Within r²SCAN-D4//ωB97X-D3(BJ), the ligand-exchange pathway from SiH₃OCH₃ + AlH₃ to SiH₄ + AlH₂(CH₃O) in the gas phase (remark: not checked against measurements) is found to have a H(products) − H(reactants) at 298 K of -57.9 kJ mol⁻¹.
Within r²SCAN-D4//ωB97X-D3(BJ), the gas-phase abstraction SiF4 + SiCl3 → SiF3 + SiCl3F is found to have a H(products) − H(reactants) at 298 K of 39.6 kJ mol⁻¹.
Within PBE0-D3(BJ)//ωB97X-D3(BJ), the gas-phase conversion of MoF₆ to Mo(PH₂)F₅ via protonolysis by PH₃ with release of HF (remark: the same calculation in ωB97M-V missed its lab check on transition metals' reaction enthalpies) is found to have a H(products) − H(reactants) at 298 K of 75.3 kJ mol⁻¹.
the gas-phase abstraction Sn(CH3)4 + F → Sn(CH2)(CH3)3 + HF was studied in CCSD(T)//ωB97X-D3(BJ), where its H(products) − H(reactants) at 298 K equals -138.7 kJ mol⁻¹.
the gas-phase abstraction RuOF4 + GeH3 → RuOF3 + GeH3F was studied in PW6B95-D3(BJ)//ωB97X-D3(BJ) (remark: the same calculation in ωB97M-V missed its lab check on transition metals' reaction enthalpies), where its H(products) − H(reactants) at 298 K equals -251.8 kJ mol⁻¹.
Within PW6B95-D3(BJ)//ωB97X-D3(BJ), the gas-phase oxidative addition Ir(EtCp)(CO) + HCl → IrH(EtCp)Cl(CO) (remark: the same calculation in ωB97M-V missed its lab check on transition metals' reaction enthalpies; strong spin-orbit coupling is left out) is found to have a H(products) − H(reactants) at 298 K of -240.6 kJ mol⁻¹.
Within PBE0-D3(BJ)//ωB97X-D3(BJ), the gas-phase protolysis AlH(CH3)2 + PH3 → AlH(CH3)(PH2) + CH4 is found to have a H(products) − H(reactants) at 298 K of -55.4 kJ mol⁻¹.
the gas-phase reaction of Pt(CH₃)₂(cod) with N₂H₄ to give Pt(CH₃)₂(NH₂)₂(cod) (cod: 1,5-cyclooctadiene) was studied in ωB97M-V//ωB97X-D3(BJ) (remark: this method missed its lab check on transition metals' reaction enthalpies; the path may end in a higher isomer of the product), where its H(products) − H(reactants) at 298 K equals 29.1 kJ mol⁻¹, its ΔG_r at 1 bar and 100 °C equals 90.3 kJ mol⁻¹, its ΔG_r at 1 bar and 200 °C equals 106.8 kJ mol⁻¹, its ΔG_r at 1 bar and 300 °C equals 123.0 kJ mol⁻¹ and its ΔG_r at 1 bar and 400 °C equals 139.0 kJ mol⁻¹.
the gas-phase protolysis Ru(C2H5)Cp(CO)2 + CH3SH → Ru(CH3S)Cp(CO)2 + C2H6 was studied in ωB97M-V//ωB97X-D3(BJ) (remark: this method missed its lab check on transition metals' reaction enthalpies), where its H(products) − H(reactants) at 298 K equals -81.6 kJ mol⁻¹, its ΔG_r at 1 bar and 100 °C equals -76.0 kJ mol⁻¹, its ΔG_r at 1 bar and 200 °C equals -74.2 kJ mol⁻¹, its ΔG_r at 1 bar and 300 °C equals -72.3 kJ mol⁻¹ and its ΔG_r at 1 bar and 400 °C equals -70.3 kJ mol⁻¹.
Within PBE0-D3(BJ)//ωB97X-D3(BJ), the gas-phase oxidative addition Ru(CO)3 + GeH4 → RuH(GeH3)(CO)3 (remark: the same calculation in ωB97M-V missed its lab check on transition metals' reaction enthalpies) is found to have a H(products) − H(reactants) at 298 K of -165.3 kJ mol⁻¹.
the gas-phase protolysis Ti(OH)F3 + H2O → Ti(OH)2F2 + HF was studied in PBE0-D3(BJ)//ωB97X-D3(BJ) (remark: the same calculation in ωB97M-V missed its lab check on transition metals' reaction enthalpies), where its H(products) − H(reactants) at 298 K equals 42.5 kJ mol⁻¹.
Within PBE0-D3(BJ)//ωB97X-D3(BJ), the ligand-exchange pathway from ReF₆ + SiCl₄ to ReClF₅ + SiCl₃F in the gas phase (remark: not checked against measurements; strong spin-orbit coupling is left out) is found to have a H(products) − H(reactants) at 298 K of -42.2 kJ mol⁻¹.
the ligand-exchange pathway from Ga(C₂H₅)F₂ + Zn(C₂H₅)₂ to Ga(C₂H₅)₂F + Zn(C₂H₅)F in the gas phase was studied in PBE0-D3(BJ)//ωB97X-D3(BJ) (remark: not checked against measurements), where its H(products) − H(reactants) at 298 K equals -12.5 kJ mol⁻¹.
Within r²SCAN-D4//ωB97X-D3(BJ), the oxidative addition reaction [Cu(acac)] + CH₄ → [CuH(acac)(CH₃)] in the gas phase (acac: acetylacetonate) (remark: the same calculation in ωB97M-V missed its lab check on transition metals' reaction enthalpies; a species has a lower, rearranged form; a species is a high-lying triplet, not what would really form) is found to have a H(products) − H(reactants) at 298 K of 197.2 kJ mol⁻¹.
the gas-phase oxidative addition Ru(CH3)Cp(CO) + Cl2 → Ru(CH3)CpCl2(CO) was studied in PBE0-D3(BJ)//ωB97X-D3(BJ) (remark: the same calculation in ωB97M-V missed its lab check on transition metals' reaction enthalpies), where its H(products) − H(reactants) at 298 K equals -255.5 kJ mol⁻¹.
the gas-phase protolysis Cu(dmap)2 + HCOOH → Cu(HCOO)(dmap) + Hdmap (Hdmap: 1-dimethylamino-2-propanol, dmap: 1-dimethylamino-2-propoxide) was studied in ωB97M-V//ωB97X-D3(BJ) (remark: this method missed its lab check on transition metals' reaction enthalpies), where its H(products) − H(reactants) at 298 K equals 11.2 kJ mol⁻¹, its ΔG_r at 1 bar and 100 °C equals -4.4 kJ mol⁻¹, its ΔG_r at 1 bar and 200 °C equals -8.5 kJ mol⁻¹, its ΔG_r at 1 bar and 300 °C equals -12.6 kJ mol⁻¹ and its ΔG_r at 1 bar and 400 °C equals -16.7 kJ mol⁻¹.